1. stannite Cu2ZnGeS4 (I-42m), Pb substituting for Zn, 1 in 4: PBEsol+D3(BJ) (remark: doubtful: it includes the strain energy of another functional's geometry) energy of substitution 1.92 eV